Calculated properties

Compound & Space group & Functional & Mean distance from the K site to its first shell of neighbours [Å] \\
\hline
ordered Cs$_{0.5}$K$_{1.5}$Se$_{3}$ & Cm & GGA-PBEsol & 3.442 \\